crystal & case & method & remark & result \\
\hline
F-decorated O vacancy near the interface of amorphous La$_2$O$_3$ on amorphous SiO$_2$ & 3.1 Å into the amorphous La2O3 from interface 1 & HISS & one site in one model; a lower structure may be missing; not checked against measurements & E$_b$(F) at E$_F$ = E$_V$ of a-La$_2$O$_3$ (vs. free F atom, E$_b$ > 0 means bound) 2.87 eV; energy required to remove the F atom to a free atom, with the Fermi level at midgap of amorphous La$_2$O$_3$ 5.55 eV \\
substitutional C on an O site with added F near the amorphous Al$_2$O$_3$/amorphous InGaZnO$_4$ interface & 1.2 Å into the amorphous InGaZnO4 from interface 1 & DFT-r2SCAN & one site in one model; includes a wider rearrangement of the stack; its depth differs with its charge; not checked against measurements & detachment energy of fluorine as a free atom, with the charge state staying at 0 4.27 eV \\